Computed values

formula	space group	method	magnetic moment [μB per atom]
GdTmIn	P6_3/mmc, No. 194	DFT (PBEsol)	2.7
VMoSSe3	P3m1, No. 156	r2SCAN+D3(BJ)	0.2